Calculations on the (100) face of Au2SiSe3 (Cc, No. 9) with PBEsol yield a surface energy of 0.22 J/m². Calculations on MnFe4NiAl4 (R3m) with r2SCAN yield an energy of formation of -0.27 eV per atom. Calculations on In3SbSe6 (C2/m, No. 12) with r2SCAN+rVV10 yield an energy of formation of -0.56 eV per atom. Calculations on LuMoO3 (Pnma, No. 62) with HSE06 yield a calculated band gap of 2.79 eV. Calculations on LiMoO2 (R-3m) with r2SCAN+U yield an energy of formation of -2.06 eV per atom. With RPBE, we obtain for NiIn3 (P42/mnm) (face: (1 0 1)) (remark: on (101)) a potential of zero charge in RPBE of -0.75 V and a double layer's capacitance in RPBE of 18.1 μF/cm². Calculations on LiLaNd3AlO8 (Amm2, No. 38) with r2SCAN (remark: 4f moments left out) yield a net moment of 0.00 μB per atom. Calculations on the (112) face of Ti2Fe4GeSi (P4/mmm, No. 123) (without spin polarization) with PBEsol yield a surface energy of 2.79 J/m². With r2SCAN, we obtain for ScNi4As2 (Cmmm) a shear modulus of 31 GPa and a Young's modulus of 87 GPa. With r2SCAN, we obtain for Sc3NbO (Pm-3m) a largest atomic moment of 0.60 μB, a magnetisation of 0.14 T, a size of the spin polarisation at Fermi level of 45 % and a lead of parallel spins over the best other order of 25 meV per magnetic atom. With r2SCAN, we obtain for Na26YNb7O32 (P1, No. 1) (element: Na) a binding energy of the loosest Na atom of 1.37 eV, a voltage for the loosest Na atom of 1.37 V, a volume that the loosest Na atom takes up of 12.2 Å³, a change of the cell's net moment with one Na atom removed of 1 μB and a voltage at which the first Na leaves of 1.37 V. With PBEsol, we obtain for Ti2Al3N (P6_3/mmc, No. 194) a density of 3.72 g/cm³, an energy above competing phases of 124 meV/atom and a states at Fermi level of 0.46 per eV per atom.